DFT results

With HSE03, we obtain for the neutral molybdenum vacancy (V_Mo) in Ta2W2MoN5 (P-6m2, #187) (40-site supercell) a density of states within about 0.4 eV of the Fermi level of 0.260 states/eV per atom.

With r2SCAN meta-GGA, we obtain for the neutral aluminum vacancy (V_Al) (site 2 of 6) in Ru3NiAl6 (Amm2, #38) (30-site supercell) a mean outward shift of the defect site's first shell of neighbours of -0.046 Å and a largest shift of a host atom of 0.166 Å.

With SOGGA11, we obtain for LaYGa2 (P4/mmm, #123) a density of states within about 0.4 eV of the Fermi level of 0.558 states/eV per atom.

With HISS, we obtain for a (100) film of Rh3Sn4 (about 12 Å thick, with Cu for the outermost Rh) a work function of 4.35 eV.

Calculations on nitrogen at the sulfur position (N_S) in AgSbS (Pnma, #62) (on 1 of 8 sublattice sites) with r2SCAN meta-GGA yield a lattice constant a of 12.25 Å, a lattice constant b of 4.216 Å, a lattice constant c of 6.072 Å, a mean distance from the doped site to its 4 nearest neighbours of 2.146 Å and a change in volume per atom of -3.796 %.

Calculations on manganese at the titanium position (Mn_Ti) (5-fold site) in Ti2Ge (P4/nmm, #129) (on 1 of 16 sublattice sites) with DFT (PBEsol) yield a substitution energy of 1.71 eV.

With HSE06 hybrid DFT, we obtain for Ga2Al3As3Sb2(100) (Imm2, #44) (6.2 Å slab) a mean distance to the nearest neighbour of 2.516 Å, a distance between the film's outermost nuclei of 4.878 Å and a shortest distance between two atoms of 2.451 Å.

Calculations on Mg2Cd3SSe4(11-20) (R3m, #160) (4.2 Å slab) with DFT-LDA yield an ionization energy of 6.13 eV.

With HSE06 hybrid DFT, we obtain for SrIrGe3(100) (I4mm, #107) (8.9 Å slab) a work function of 3.98 eV.

Calculations on tin at the magnesium position (Sn_Mg) in MgZn3Ga2 (Immm, #71) (on 1 of 6 sublattice sites) with r2SCAN meta-GGA yield a substitution energy of 1.37 eV.

Calculations on Au12Ge (Im-3, #204) with r2SCAN meta-GGA yield a volume of 17.9 Å³ per atom.

With HSEsol, we obtain for Zn2GaPN4(100) (I-4, #82) (6.7 Å slab) (remark: doubtful: the cell's symmetry or starting geometry may have kept it from a lower structure) a calculated smallest direct gap of 1.391 eV.

With HSE06 hybrid DFT, we obtain for Ge4RuP4 (P1, #1) a calculated band gap of 1.97 eV.

With DFT (PBEsol), we obtain for Pt5NiGeSi2 (I-4m2, #119) an elastic constant C33 of 240.2 GPa, an elastic constant C44 of 58.24 GPa, a Poisson's ratio (Hill average) of 0.359, a longitudinal speed of sound in a polycrystal of 4.581 km/s, a transverse speed of sound in a polycrystal of 2.151 km/s and an elastic Debye temperature of 290.9 K.

With r2SCAN meta-GGA, we obtain for manganese at the iron position (Mn_Fe) in double perovskite Ca2FeSbO6 (on 1 of 4 sublattice sites) (remark: not the ground state) a substitution energy of -0.88 eV.

With DFT-LDA, we obtain for a sheet of AgP2VS6 (remark: not the ground state; doubtful: it includes the strain energy of another functional's geometry) a formation energy of -0.39 eV per atom.

Calculations on FeCoNi3(110) (I4mm, #107) (6.9 Å slab) with DFT-LDA yield a magnetic moment of 1.25 μB per atom.

Calculations on neutral interstitial gold (Au_i) in Mg3Au12In (P4/mmm, #123) (32-site supercell) with SG4 yield a density of states within about 0.4 eV of the Fermi level of 0.296 states/eV per atom.

With r2SCAN meta-GGA, we obtain for silver at the sodium position (Ag_Na) (site 1 of 2) in Na2TlSbI6 (R3, #146) (on 1 of 8 sublattice sites) a lattice constant a of 8.010 Å, a lattice constant c of 22.27 Å, a mean distance from the doped site to its 6 nearest neighbours of 3.090 Å and a change in volume per atom of -0.972 %.

With HSE06 hybrid DFT, we obtain for a slab cut parallel to the (101) plane of W2Mo (thickness ≈ 12 Å, indexed as {310} in the underlying cubic cell) a density of states within about 0.2 eV of the Fermi level of 0.562 states/eV per atom.

With DFT (PBEsol), we obtain for Mg2CdZnSe4(11-20) (P3m1, #156) (8.3 Å slab) an electron affinity of 3.83 eV.

With r²SCAN+D3(BJ)+SOC, we obtain for BaGa2Ge2 (Cmcm, #63) a density of states within about 0.2 eV of the Fermi level of 0.119 states/eV per atom.

Calculations on CaYAuSn (F-43m, #216) with HISS+SOC yield a calculated band gap of 0.00 eV.

Calculations on the (010) surface of ZrTiSi4 (P-1) (5.0 Å film) with HSE06 hybrid DFT (remark: doubtful: it includes the strain energy of another functional's geometry) yield a surface energy of 1.63 J/m².

With r2SCAN meta-GGA, we obtain for Ca2CdAs2(100) (Cmc2_1, #36) (8.6 Å slab) an ionization energy of 4.16 eV.

With EAM (force field), we obtain for Co2Cu2Al (I4/mmm, #139) a volume of 12.4 Å³ per atom.

With PET-MAD-S 1.6 (machine-learned potential), we obtain for Ta2W2C3Si (C2/m) a shear modulus (Hill average) of 99.12 GPa, a Young's modulus (Hill average) of 263.6 GPa, a Poisson's ratio (Hill average) of 0.330, a longitudinal speed of sound in a polycrystal of 5.370 km/s, a transverse speed of sound in a polycrystal of 2.705 km/s and an elastic Debye temperature of 392.7 K.

With MACE-MPA-0 (machine-learned potential), we obtain for ZrFeP (Pnma, #62) a volume of 13.9 Å³ per atom.

Calculations on LiInSi2O6 clinopyroxene(001) (10.1 Å slab) with r²SCAN+D4 yield an electron affinity of 4.01 eV.

Calculations on Ta8Co (I4/mmm, #139) with HSE06 hybrid DFT yield a volume of 17.1 Å³ per atom.

With HSE06 hybrid DFT, we obtain for LaSeO3F(100) (P-1, #2) (9.2 Å slab) a calculated band gap of 5.93 eV.

With DFT (PBEsol), we obtain for iron at the niobium position (Fe_Nb) (site 2 of 2) in NbIr (Pmma, #51) (on 1 of 12 sublattice sites) (remark: doubtful) a net spin moment of the cell of 1.134 μB.